DFT results

With DFT (PBEsol), we obtain for the band of the bend of SiH bonded to three Si (6 modes per cell) at the reacting site before the step N-H* + HfCl4 → N-HfCl3* + HCl on fully passivated Si(100)-2×1 with one NH2 on each dimer atom along one side of the row and one H on each along the other (1.2 nm² cell) an intensity-weighted band center in the harmonic approximation of 581 cm-1. Calculations on a loss peak (mostly the O-H stretch of OH bonded to Si; the lower in wavenumber of 2 such) in the infrared difference spectrum (after less before, reacting groups only, field normal to the surface, 20 cm-1 line width) of the step O-H* + SiCl4 → O-SiCl3* + HCl on a-SiO2 terminated by OH at an areal density of 4.1 nm⁻² (1.5 nm² cell) with r²SCAN+rVV10 (remark: such values missed their lab check in r2SCAN+rVV10; one small patch, and a learned potential made the glass; the product may have lower forms) yield a harmonic frequency ω of 3832 cm-1. Calculations on the band of the bend of OH bonded to two Hf (the highest in wavenumber of 5 such; one mode per cell) at the reacting site after the step O-H* + HfCl4 → O-HfCl3* + HCl on hydroxyl-terminated monoclinic HfO2(-111) with 2.3 terminal and 2.3 bridged OH per nm² (1.3 nm² cell) with DFT (PBEsol) (remark: such values missed their lab check in r2SCAN+rVV10; the product may have lower forms) yield a harmonic frequency ω of 1151 cm-1. Calculations on the band of the symmetric N-H stretch of weakly hydrogen-bonded NH2 bonded to Si (one mode per cell) at the reacting site after the step N-H* + SiMe3Cl → N-SiMe2Cl* + CH4 on β-Si3N4(0001) with 6.0 NH2 and 6.0 NH per nm² (1.5 nm² cell) with r²SCAN+rVV10 (remark: such values missed their lab check in r2SCAN+rVV10; the product may have lower forms) yield a harmonic frequency ω of 3491 cm-1 and a harmonic frequency of the deuterated isotopologue (D replacing H) of 2523 cm-1.